First-principles data

formula & space group & theory & result \\
\hline
triclinic MgV$_{4}$O$_{8}$F$_{4}$ & #1 & r²SCAN+U & max. atomic-sphere spin moment m$_{s}$ 0.75 Bohr magnetons \\
AuNi4Er & F-43m & r2SCAN & PDOS(E$_{F}$) of erbium 5d orbitals per eV per atom of Er 0.46; PDOS(E$_{F}$) of nickel 3d orbitals per eV per atom of Ni 0.99; PDOS(E$_{F}$) of gold 5d orbitals per eV per atom of Au 0.087 \\
Ca4Ag3Ga & Pmm2 & r2SCAN & (ρλ)_max (worst transport axis) 27.3 ×10⁻¹⁶ Ω m² \\
hexagonal Zr$_{2}$N$_{2}$Se & #194 & r²SCAN shifted to the HSE06 gap & static index of refraction (electronic only) 2.92; electronic part of the relative permittivity (ε$_{el}$) 8.54; 589 nm refractive index 3.14; long-wavelength birefringence 0.090; birefringence at 589 nm 0.098; energy at which direct absorption first reaches 1 per micrometre 3.07 eV \\
monoclinic intermetallic Pd$_{2}$Pt$_{3}$Cu$_{2}$ & #12 & r2SCAN & atomic volume 14.2 A^3/atom \\
monoclinic K$_{2}$Mn$_{2}$C$_{12}$O$_{12}$·2H$_{2}$O & #14 & r²SCAN+rVV10 & average partial charge on potassium by Bader partitioning 0.89 e; average partial charge on manganese by Bader partitioning 1.61 e; average partial charge on hydrogen by Bader partitioning 0.62 e; average partial charge on carbon by Bader partitioning 0.87 e; average partial charge on oxygen by Bader partitioning -1.28 e \\
rhombohedral intermetallic Sr$_{2}$PtGa & #160 & r²SCAN+rVV10 & bulk modulus K 27 GPa \\
orthorhombic intermetallic NiAu$_{3}$Zn & #63 & r2SCAN & PDOS(E$_{F}$) of nickel 3d orbitals per eV per atom of Ni 0.95; PDOS(E$_{F}$) of gold 5d orbitals per eV per atom of Au 0.095; PDOS(E$_{F}$) of zinc 3d orbitals per eV per atom of Zn 0.007 \\
orthorhombic intermetallic CaPd$_{2}$Sn & #59 & r2SCAN & average partial charge on calcium by Bader partitioning 1.43 e; average partial charge on palladium by Bader partitioning -0.78 e; average partial charge on tin by Bader partitioning 0.13 e \\
orthorhombic aluminum chromium oxide (Al$_{2}$CrO$_{5}$) & #63 & HSE06 & theoretical lowest direct bandgap 2.66 eV \\
rhombohedral yttrium nickel telluride (Y$_{2}$NiTe) & #160 & r²SCAN+rVV10 & principal component of the electric field gradient at the nickel site 0.61 ×10²¹ V/m²; EFG asymmetry parameter η at the Ni site 0.00; magnitude of C$_{Q}$(Ni) 2.37 MHz; highest nuclear quadrupole resonance frequency of nickel 1.19 MHz; principal component of the electric field gradient at the tellurium site 13.4 ×10²¹ V/m²; EFG asymmetry parameter η at the Te site 0.00 \\
tetragonal intermetallic LaSc$_{2}$Pd & #123 & r2SCAN & first-neighbor distance r(Sc–Pd) 2.86 Å; shortest La–La distance 3.41 Å \\
Ti3IrN & Cmcm & r2SCAN & principal component of the electric field gradient at the nitrogen site -0.40 ×10²¹ V/m²; EFG asymmetry parameter η at the N site 0.75; magnitude of C$_{Q}$(N) 0.200 MHz; highest nuclear quadrupole resonance frequency of nitrogen 0.188 MHz \\
tetragonal intermetallic YScPtAu & #99 & r2SCAN & mean Bader atomic volume of yttrium 15.0 Å^3; mean Bader atomic volume of scandium 10.6 Å^3; mean Bader atomic volume of platinum 27.5 Å^3; mean Bader atomic volume of gold 28.0 Å^3 \\
monoclinic LiCd$_{2}$(SeO$_{3}$)$_{2}$(OH) & #14 & r2SCAN & m$_{h}$* (∥ b) 4.6 m_e; effective mass of holes in a direction inclined at 3° to [10$\bar{1}$] 5.7 m_e; m$_{h}$ at 30° to the (100) plane normal 9.8 m_e \\
PtCu2 & I41/amd & r2SCAN & CIELAB lightness L* 84; redness (a*) 0.00; CIELAB b* 5; metric chroma C*$_{ab}$ 5 \\